Compound, Case, Functional, In–ligand bond length (N donor) [Å], d_min(In–OH2) [Å], Maximum In–O(water) bond length [Å]
[In(C2H3N)(H2O)5]³⁺ dissolved in water, "octahedral, singlet, ligand bound by 1 N; ligand, in any protonation state: acetonitrile", B3LYP-D4/C-PCM with no outer waters, 2.186, 2.196, 2.208